First-principles data

[DFT-PBE] Cu2O (No. 224), (111) surface, film thickness 5.0 Å: surface energy = 0.73 J m-2
[DFT-PBEsol] ordered Ge2.5Si1.5C (No. 160), (11-20) surface, film thickness 7.2 Å: surface energy = 0.77 J m-2